DFT results

According to r²SCAN, a Zn atom (bonded to 5 O; 3.62 Å from the defect) at an O vacancy holding one H (charge +1; as H on metal; the missing O was bonded to 2 In and 1 Zn; nearest metals In at 2.1 Å, In at 2.1 Å, Zn at 2.3 Å, Ga at 2.9 Å and Zn at 3.1 Å) in amorphous InGaZnO4 (remark: not checked against measurements; a learned potential made the glass; the structure isn't a minimum in HSE06; without the cell's charged background, about 0.2 eV higher per unit of positive charge; with the core hole its sign may differ) has an initial-state Zn 1s binding-energy shift (relative to its element's mean in the defect-free film) of 0.14 eV and an initial-state Zn 1s binding-energy shift (relative to the same atom without the defect) of 0.10 eV.